Computed values

formula & space group & case & theory & result \\
\hline
Gd2VO2Se2 & R-3m & double counting: following, kelvin: 600 & r2SCAN+DMFT at 600 K & proportion of states on the magnetic ions at the poorer edge of the DMFT band gap, defined as 0 if the gap is absent or set by a broad band 51 % \\
cubic SrVO3 & Pm-3m & - & DFT-HSE06 & total magnetic moment per atom 0.00 μ_B/atom \\
RhAu2Hg2Cd3 & C2/m & - & DFT-PBEsol & calculated density 12.88 g/cc; total density of states (TDOS) at EF 0.41 per eV per atom \\
LaCoGe & P4/nmm & (001) surface, no spin & DFT-r2SCAN & workfunction 2.14 eV \\